Calculated properties

compound	space group	functional	remark	result
SrMgPt	Pnma	r2SCAN	-	width of the hyperbolic energy window 0.00 eV; CIELAB chroma C*_ab 14; CIE 1976 lightness (L*) 81; red–green coordinate a* -4; b* value 13; lowest plasma energy ħω_p over all polarisations 3.52 eV
S6 Ta2 Ti1	#162	r²SCAN+rVV10	-	theoretical density 5.72 g/cm3; E_hull (compound itself excluded from the hull) 7 meV per atom; cohesive energy per atom 5.76 eV per atom; electronic density of states at the Fermi level N(E_F) 0.42 per eV per atom
K2NaCuF6	Fm-3m	r2SCAN	-	net magnetic moment μ 0.0 Bohr magnetons per atom
filled beta-cristobalite-type CsTaN2	#227	HSE06	-	formation energy per atom -1.0 eV per atom
SbBr3	P63/mmc	HSE06	-	calculated bandgap 3.0 eV
K2 O9 Ta2 W1	#143	r2SCAN	-	net magnetic moment μ 0.0 Bohr magnetons per atom
double perovskite Cs2AgAsCl6	-	a calculation of effective masses (r²SCAN on HSE06+D3's structure, without spin-orbit coupling)	-	minimum eigenvalue of the hole effective-mass tensor 0.43 m_e; maximum eigenvalue of the hole effective-mass tensor 0.43 m_e; VB1–VB2 splitting at the VBM 1.13 eV; minimum interband spacing to the next-higher band over near-edge electron states 2.12 eV; minimum splitting between the top two valence bands near the VBM 1.03 eV
Be1 Nb1 Si1	#194	anisotropic Eliashberg theory in PBEsol	-	superconducting critical temperature T_c (anisotropic Migdal–Eliashberg) 0.6 K
tetragonal TiRh	-	r2SCAN	the magnetic order is undecided	largest local moment 0.28 μ_B; μ_0M 0.00 T; absolute DOS spin polarization at E_F 0.0 %; energy change from FM to the most stable non-FM ordering -2 meV per magnetic atom
B1 H1 Sc1	#166	r2SCAN	-	lowest principal resistivity ρ_min at 300 K (phonon scattering only) 16.46 micro-ohm cm; maximum-to-minimum directional resistivity ratio 1.07; r2SCAN electron-phonon resistivity at 77 K in the Ziman approximation 0.87 micro-ohm cm; temperature coefficient of the phonon-limited resistivity at 300 K in r2SCAN 0.494 % per K; Drude relaxation time at 300 K (r2SCAN) 14.8 fs; intraband plasma energy at the r2SCAN level 4.39 eV
Cu2 P2 Th1	#164	r2SCAN	-	ion-clamped dielectric constant 20.87; lowest optical phonon frequency ω_opt(Γ) 85 cm⁻¹; maximum zone-center phonon frequency with LO-TO splitting 336 cm⁻¹; polar coupling factor 1/ε(∞) − 1/ε(0) 0.0143
Cu1 Na1 Te2	#129	r²SCAN+rVV10	-	theoretical density 5.65 g/cm3; E_hull (compound itself excluded from the hull) 34 meV per atom; cohesive energy per atom 3.01 eV per atom; electronic density of states at the Fermi level N(E_F) 0.39 per eV per atom